Simulation summary

r2SCAN on r2SCAN+rVV10 geometries predicts that one Ne atom in amorphous-phase La2Si2O7 (remark: not checked against measurements; a learned potential made the glass; in some cells the energy may include a settling of the glass, or the top is approximate, as no saddle converged, or the gas only turns or shifts at the saddle, or counted from a lower form of the glass, or a structure isn't fully relaxed) has a migration barrier from the lowest-energy site to the highest saddle point on the most favorable path through the glass, median across 5 simulation cells of 1.45 eV.